CaF5Ga (Immm) | MACE-MPA-0 (machine-learned potential) | Voigt–Reuss–Hill shear modulus 33.28 GPa | Hill-averaged Young's modulus 86.60 GPa | VRH Poisson's ratio 0.301 | speed of sound (longitudinal, polycrystalline) 6.006 km/s | shear sound speed (polycrystalline) 3.205 km/s | θ_D^el 432.3 K
AgFe2La2 (Cmmm) | MACE-MPA-0 (machine-learned potential) | Voigt–Reuss–Hill shear modulus 19.40 GPa | Hill-averaged Young's modulus 51.10 GPa | VRH Poisson's ratio 0.317 | speed of sound (longitudinal, polycrystalline) 3.164 km/s | shear sound speed (polycrystalline) 1.637 km/s | θ_D^el 192.3 K
Al2F3 (C2/m) | PET-MAD-S 1.6 (machine-learned potential) | Voigt–Reuss–Hill shear modulus 20.81 GPa | Hill-averaged Young's modulus 53.37 GPa | VRH Poisson's ratio 0.283 | speed of sound (longitudinal, polycrystalline) 5.719 km/s | shear sound speed (polycrystalline) 3.147 km/s | θ_D^el 401.9 K
As2BaZn2 (P-3m1) | BEEF-vdW | Voigt–Reuss–Hill shear modulus 26.50 GPa | Hill-averaged Young's modulus 66.88 GPa | elastic constant C11 88.85 GPa | elastic constant C12 19.95 GPa | elastic constant C13 26.92 GPa | elastic constant C33 96.82 GPa
Cu8V (I4/mmm) | PET-OMat-S (machine-learned potential) | Voigt–Reuss–Hill shear modulus 43.09 GPa | Hill-averaged Young's modulus 117.1 GPa | elastic constant C11 209.7 GPa | elastic constant C12 72.98 GPa | elastic constant C13 128.7 GPa | elastic constant C33 159.7 GPa
Ir3Mn2Mo (C2/m) | MACE-MPA-0 (machine-learned potential) (remark: not the ground state) | Voigt–Reuss–Hill shear modulus 117.6 GPa | Hill-averaged Young's modulus 295.8 GPa | VRH Poisson's ratio 0.258 | speed of sound (longitudinal, polycrystalline) 4.827 km/s | shear sound speed (polycrystalline) 2.758 km/s | θ_D^el 378.5 K
As2GaIn2P (Pm) | PET-OMAD-S (machine-learned potential) | Voigt–Reuss–Hill shear modulus 28.93 GPa | Hill-averaged Young's modulus 74.75 GPa | VRH Poisson's ratio 0.292 | Vickers hardness (empirical model) 4.369 GPa | speed of sound (longitudinal, polycrystalline) 4.342 km/s | shear sound speed (polycrystalline) 2.354 km/s
C10H5ClF2P2OS (P-1) | rVV10 | Voigt–Reuss–Hill shear modulus 4.69 GPa | Hill-averaged Young's modulus 12.55 GPa | VRH Poisson's ratio 0.339